Calculated properties

When a Ga atom (bonded to 4 O; 2.70 Å from the defect) at interstitial H (charge +1; as a hydroxyl; nearest metals In at 2.6 Å, Zn at 2.6 Å, In at 2.6 Å, Ga at 2.7 Å and Zn at 2.9 Å) in a-InGaZnO4 cooled at a rate of 3 × 10¹² K/s is calculated with LAK on r²SCAN geometries (remark: such values missed their lab check; a learned potential made the glass; includes a lasting rearrangement of the glass), the quadrupole coupling C_Q of ⁷¹Ga is 16.6 MHz.